Crystal & System & Functional & Remark & Log10 of the rate of crossing the barrier in s⁻¹ (from the gas at 1 Torr, per free site, 100 °C) & Log10 of the rate of crossing the barrier in s⁻¹ (from the gas at 1 Torr, per free site, 200 °C) & Log10 of the rate of crossing the barrier in s⁻¹ (from the gas at 1 Torr, per free site, 300 °C) & Log10 of the rate of crossing the barrier in s⁻¹ (from the gas at 1 Torr, per free site, 400 °C) & Log10 of the rate constant of crossing the barrier in s⁻¹ (from the adsorbed state, 100 °C) & Log10 of the rate constant of crossing the barrier in s⁻¹ (from the adsorbed state, 200 °C) \\
\hline
α-cristobalite SiO2(101) with 4.9 single silanols per nm² & reaction O-H* + SbCl3 → O-SbCl2* + HCl (first ligand exchange), 1.63 nm² cell & transition-state theory on HSE06-D3(BJ)//r2SCAN+rVV10 & r2SCAN+rVV10 missed its lab check on barriers; the products lie above the transition state; this method's largest rise lies between other states & 2.2 & 1.8 & 1.5 & 1.4 & 3.8 & 5.5 \\